Computed values

compound	space group	system	method	remark	result
Suzuki-type VLi₆Cl₈	-	-	DFT-PBE	-	largest local magnetic moment (spin contribution) 2.529 Bohr magnetons
Ti2N2O	Cmc21	-	DFT-r2SCAN	-	CBM effective mass 0.93 m_e
Mo	-	(110)-oriented slab, t ≈ 9 Å, outermost Mo atoms replaced with W	DFT-PBE	-	mean nearest-neighbour distance 2.684 angstrom; thickness d from the bottommost to the topmost atom 6.587 angstrom; distance from a substituted site to the nearest host atom in the film 2.684 angstrom
InGaAsBi	R3m	zinc-on-indium substitution, site fraction 1/7	DFT-r2SCAN	-	a-axis lattice constant 4.355 angstrom; length of lattice vector c 21.63 angstrom; avg. dopant–NN distance (4 neighbors) 2.567 angstrom; change in average atomic volume -1.906 %
NbTa₂Si₆	C222	(001) surface plane, thickness t = 19.8 Å	DFT-PBEsol	doubtful: it includes the strain energy of another functional's geometry	surface formation energy 2.8 J/m²
Mo₄TeS₃Se₄	-	two-dimensional structure	DFT (LDA)	doubtful: it includes the strain energy of another functional's geometry	mixing energy relative to isostructural MoSSe and MoTeSe sheets 4.150 meV atom⁻¹
Hf2Zr2Si4Se3S	Cm	Ga substituting for Si, 1 in 16	r²SCAN+rVV10	-	calculated ε(lowest unoccupied) − ε(highest occupied) 0.000 eV
ZrTiN2	P4/mmm	neutral Zr vacancy, 32-atom cell	DFT (LDA)	-	density of electronic states g(E) within roughly 0.4 eV on either side of the Fermi level 0.387 states/eV per atom